DFT results

formula; space group; system; theory; remark; result
Rb2LuSbTe4; P2/m; -; PBEsol; -; lowest optical-branch frequency at the BZ center (negative for an imaginary mode) 36.87 cm⁻¹
D022 vanadium trialuminide; -; +2.25% shear strain between [100] and [001]; HSE06; -; lowest optical-branch frequency at the BZ center (negative for an imaginary mode) 226.5 cm⁻¹
GeSiCSn; Cc; at 10 GPa; SG4; -; lowest optical-branch frequency at the BZ center (negative for an imaginary mode) 79.96 cm⁻¹
NiV2O6; C2/m; -; PBEsol; -; lowest optical-branch frequency at the BZ center (negative for an imaginary mode) 82.45 cm⁻¹
ordered Rb0.5Na0.5CdP; P4mm; -; r2SCAN+D4; -; lowest optical-branch frequency at the BZ center (negative for an imaginary mode) 71.25 cm⁻¹
TiRuFeGe; F-43m; +3% uniaxial strain along [001]; WC; -; lowest optical-branch frequency at the BZ center (negative for an imaginary mode) 208.1 cm⁻¹
ScCo2Al; Fm-3m; on the lattice of ScCo2Sn; PBEsol; -; lowest optical-branch frequency at the BZ center (negative for an imaginary mode) 178.8 cm⁻¹
W3VC4; Amm2; -; PET-MAD-S 1.6 (machine-learned potential); -; lowest optical-branch frequency at the BZ center (negative for an imaginary mode) 178.2 cm⁻¹
La4Ti3O12; R-3; +2.4% biaxial strain in the (11-20) plane; r2SCAN; -; "lowest optical-branch frequency at the BZ center (negative for an imaginary mode) 62.99 cm⁻¹; direction-averaged optical dielectric constant 5.450; long-wavelength refractive index n∞ averaged over polarisation directions 2.334"
InHI; Immm; -; r2SCAN; doubtful: it relaxed to a cell whose proportions differ from the given one's by over 8%; "lowest optical-branch frequency at the BZ center (negative for an imaginary mode) 26.28 cm⁻¹; direction-averaged optical dielectric constant 4.934; long-wavelength refractive index n∞ averaged over polarisation directions 2.221"
Cd5MgS4Te2; P3m1; -; r2SCAN; -; lowest optical-branch frequency at the BZ center (negative for an imaginary mode) 20.28 cm⁻¹
SbGaF6; R-3; -; PBEsol; -; "lowest optical-branch frequency at the BZ center (negative for an imaginary mode) 94.24 cm⁻¹; direction-averaged optical dielectric constant 2.804; long-wavelength refractive index n∞ averaged over polarisation directions 1.675; Δn (ne − no) 0.019"